HfO2 (Pca21), interstitial H, net spin 1 μB at charge 0 and 0 μB at charge -1, in a metastable form at charge 0 by HISS (remark: one charge is never the lowest (negative U); such barriers missed their lab check, and real ones can be far lower) → classical capture barrier from the configuration-coordinate curves (electron capture at charge 0) 0.15 eV, Marcus capture barrier (electron capture at charge 0) 0.25 eV, Marcus capture barrier (hole capture at charge -1) 0.08 eV
Gd-doped wurtzite AlN with Gd on 33.3% of cation sites, (0001) film, in-plane biaxial strain -3%, a single quasi-random Al$_{32}$Gd$_{16}$N$_{48}$ configuration, best (lowest) unconstrained path found for reversing P in 48 f.u. by r2SCAN+rVV10 (remark: not checked against measurements; the path passes a structure below both polar states) → switching barrier 17.6 meV per formula unit
amorphous InGaZnO$_4$, O atom (neighbours Ga at 1.81 Å (which has 3 O), Zn at 1.95 Å (4 O), In at 2.05 Å (5 O); 3.09 Å from the defect) at an O vacancy (charge +1; the missing O was bonded to 1 In, 2 Ga and 1 Zn; nearest metals Ga at 1.8 Å, Zn at 2.1 Å, In at 2.3 Å, Ga at 2.3 Å and Ga at 3.4 Å) by HSE06 on r2SCAN geometries (remark: a learned potential made the glass; it may ionize in a larger cell; this form is never the stable one in HSE06) → net s spin on the atom (in its PAW sphere) 0.007 electrons, net p spin on the atom (in its PAW sphere) 0.040 electrons
interstitial C at the Σ3 (111)[1-10] symmetric tilt grain boundary in CsCl-type NiAl, 3.52 solute atoms per nm² by PBEsol + Landauer transport (remark: the same calculation in r2SCAN missed its lab check on pure metals' clean boundaries; may not be converged) → specific resistance added to the clean boundary's 0.082 fΩ m², specific resistance 0.761 fΩ m², mean electron reflection probability 45.2 %, Landauer conductance per area 0.5936 ×10¹⁵ S/m²